Calculations on CdTeMoO₆ (P4̄2₁m, #113) (-1% (001) biaxial strain) with PET-MAD-S 1.6+D3(BJ) (machine-learned potential) (remark: without LO-TO splitting) yield a top optical phonon of 937 cm-1.
With MACE-MPA-0 (machine-learned potential), we obtain for SnGe₂SeTe₂ (P3m1, #156) (remark: without LO-TO splitting) a top optical phonon of 183 cm-1.